DFT results

r2SCAN meta-GGA gives Ba4Ca4Ga3Sn (P1, no. 1) a DOS within ~0.4 eV of E_F of 0.691 states/eV per atom, a maximum zone-centre vibrational frequency of the computational cell of 173.8 cm^-1 and an alloy formation enthalpy from the C2/m parent compounds BaCaGa and BaCaSn of -1.688 meV per atom.